DFT results

At the r2SCAN+SOC level, a neutral Rh antisite on the In site (Rh_In) in Rh2InP (space group Pmmn) (supercell size: 32 atoms) shows a density of states within about 0.4 eV of the Fermi level of 0.406 states/eV per atom.

According to r2SCAN+SOC, Na substituting for Ba (Na_Ba) in cubic BaMoO3 (12.5% Na doping) has a density of states within about 0.4 eV of the Fermi level of 0.361 states/eV per atom.

At the rMS-RPBEl level, Pt3TeSSe4 (space group P3) shows a density of states within about 0.4 eV of the Fermi level of 0.241 states/eV per atom.

At the HSE level, Sc10In3Te3 (space group P-62m) shows a density of states within about 0.4 eV of the Fermi level of 0.586 states/eV per atom.

According to rVV10, a neutral S vacancy (Vac_S) (site 1 of 4) in VMo2TaS8 (space group P-6m2) (supercell size: 36 atoms) has a density of states within about 0.4 eV of the Fermi level of 0.333 states/eV per atom, a spin polarisation near the Fermi level of -15.71 %, a net spin moment of the cell of 3.652 μB and a largest spin moment on one atom of 0.800 μB.

At the HSEsol level, ordered Sn0.5Si1.5GeC (space group Pm) shows a density of states within about 0.4 eV of the Fermi level of 0.042 states/eV per atom.

At the r²SCAN level, Ti substituting for Y (Ti_Y) in YScPt (space group P31m) (1 in every 9 substituted) shows a density of states within about 0.4 eV of the Fermi level of 0.905 states/eV per atom.

According to r2SCAN+rVV10, Ti substituting for Al in A15 Mo3Al (space group Pm-3n) (1 in 8) has a density of states within about 0.4 eV of the Fermi level of 0.441 states/eV per atom.

At the HSE level, La substituting for Ba (La_Ba) (11-fold site) in Ba2SrIn (space group P1) (1 in every 16 substituted) shows a density of states within about 0.4 eV of the Fermi level of 0.972 states/eV per atom.

At the r2SCAN+SOC level, Mo12IrNiAl2 (space group Pmm2) (remark: doubtful: the average over energy may be far from the value at the Fermi level itself, and can even change the other way) shows a density of states within about 0.4 eV of the Fermi level of 0.767 states/eV per atom.

According to TASK, CsCl-type RuSi (space group Pm-3m) has a density of states within about 0.4 eV of the Fermi level of 0.150 states/eV per atom.

At the vdW-DF2 level, a neutral Bi vacancy (V_Bi) in In3BiTe4 (space group I4/mmm) (supercell size: 32 atoms) shows a density of states within about 0.4 eV of the Fermi level of 0.486 states/eV per atom.

At the GGA-PBEsol level, a neutral B self-interstitial (B_i) in dinickel boride (space group Pnma) (supercell size: 24 atoms) shows a density of states within about 0.4 eV of the Fermi level of 0.478 states/eV per atom.

According to HSE06+D3(BJ), Pb substituting for Zr (Pb_Zr) in CdI2-type zirconium(IV) telluride (1 in every 9 substituted) has a density of states within about 0.4 eV of the Fermi level of 0.274 states/eV per atom.

At the SG4 level, Sb substituting for Ti (Sb_Ti) in Ti4O5 (space group I4/m) (1 in every 16 substituted) shows a density of states within about 0.4 eV of the Fermi level of 0.464 states/eV per atom.

At the HISS level, Nb3Te4 (space group P6_3/m) shows a density of states within about 0.4 eV of the Fermi level of 0.243 states/eV per atom.

According to r²SCAN, Au substituting for Cu (Au_Cu) (site 1 of 2) in SrCu3 (space group R-3m) (1 in every 24 substituted) has a density of states within about 0.4 eV of the Fermi level of 0.370 states/eV per atom.

At the HSE level, As substituting for Ge (As_Ge) (site 2 of 7) in SnGe6 (space group Imm2) (1 in every 24 substituted) shows a density of states within about 0.4 eV of the Fermi level of 0.137 states/eV per atom.

At the r2SCAN+D3(BJ) level, a neutral In vacancy (V_In) in RuIn2 (space group P4/mmm) (supercell size: 24 atoms) shows a density of states within about 0.4 eV of the Fermi level of 0.506 states/eV per atom.

At the GGA-PBEsol level, HfTi2C (space group Cmmm) shows a density of states within about 0.4 eV of the Fermi level of 0.848 states/eV per atom.

At the LDA level, Si substituting for C (Si_C) (site 1 of 4) in Ta5Ti2C7 (space group R-3m) (4.76% Si doping) shows a density of states within about 0.4 eV of the Fermi level of 0.310 states/eV per atom.

At the HSE level, a neutral Sr vacancy (V_Sr) (site 3 of 3) in ordered Ba0.5Sr1.5Zn (space group C2/m) (supercell size: 36 atoms) shows a density of states within about 0.4 eV of the Fermi level of 0.942 states/eV per atom.

According to BEEF-vdW, a neutral interstitial H atom (H_i) in TiGa (space group P-1) (supercell size: 32 atoms) has a density of states within about 0.4 eV of the Fermi level of 0.750 states/eV per atom.

According to SG4, Ga substituting for Au (Ga_Au) (14-fold site) in Ca3ScAu4 (space group P4/mmm) (1 in every 16 substituted) (remark: doubtful) has a density of states within about 0.4 eV of the Fermi level of 0.580 states/eV per atom.